[PBE+D3(BJ)+SOC] cesium iodide (CsI) (Fm-3m), +3% equibiaxial strain in (001): average electron effective mass = 0.34 m0 [experiment: unstrained CsI (CsCl type, Pm-3m): electron mass 0.96 m_e (polaron mass)]
[r2SCAN meta-GGA] GeCO4 (C2), constrained to the SiCO4 lattice: average electron effective mass = 0.65 m0